DFT results

We ran DFT-PBE on the (100) Ag<sub>3</sub>Sb surface in Pmmn, no. 59 (12.0-Å-thick slab) and found that its electronic density of states near the Fermi level (within about 0.2 eV) is 0.264 states/eV per atom.

When wolframite-type ScTaO4 in P2/c is calculated with B3LYP, the calculated minimum direct band gap is 6.104 eV.

When Bi<sub>2</sub>InSb<sub>3</sub>Te<sub>9</sub> in Cm, no. 8 is calculated with r2SCAN+D4 (remark: doubtful: it includes the strain energy of another functional's geometry), the formation energy is -0.21 eV atom⁻¹.

When the (001) pyrite-type palladium diselenide surface (6.3-Å-thick slab) is calculated with DFT-r2SCAN, the electron affinity (EA) is 5.22 eV. As measured, PdSe2 (Pbca) has an electron affinity of 4.35 eV (nanostructure, 10.5 nm thick nanosheet).

We ran rev-vdW-DF2 on an atomically thin sheet of CrSeTe in P3m1, no. 156 (1-layer-thick film) and found that its electronic density of states near the Fermi level (within about 0.2 eV) is 0.553 states/eV per atom, its spin polarization near the Fermi level is 64.90 % and its largest local magnetic moment (spin contribution) is 2.586 Bohr magnetons.

When the (0001) surface of corundum-type In2O3 in R-3c (9.8 Å film) is calculated with DFT-PBE, the electron affinity (EA) is 5.10 eV. In the lab, In2O3 (Ia-3) shows an electron affinity of 4.5 eV.

We ran DFT-PBEsol on the (11-20) AlTaCSi surface in R3m, no. 160 (7.6-Å-thick slab) and found that its γ<sub>surf</sub> is 2.10 J m-2.

We ran rVV10 on an atomically thin sheet of SnCdSSe in R3m, no. 160 (1-layer-thick film) (remark: doubtful) and found that its ionization potential is 5.65 eV.

When Bi4Sb2Se3Te6 in Cm is calculated with PET-OMAD-S+D3(BJ) (machine-learned potential), the isotropic shear modulus μ (Hill approximation) is 20.08 GPa, the Hill Young's modulus E<sub>H</sub> is 52.38 GPa and the polycrystalline Poisson's ratio ν (Hill average) is 0.304.

When Mg2ZnO3 in P21/m is calculated with DFT-PBEsol, the average distance d<sub>avg</sub> from Zn to the 6 nearest atoms is 2.137 Å.

We ran DFT-PBE on Sc<sub>2</sub>TaNbN<sub>4</sub> in P-6m2, no. 187 and found that its atomic volume is 10.9 A^3/atom.

We ran WC on the (11-20) Zn<sub>2</sub>SSe surface in R3m, no. 160 (7.9-Å-thick slab) (remark: doubtful: it includes the strain energy of another functional's geometry) and found that its γ<sub>surf</sub> is 0.51 J m-2.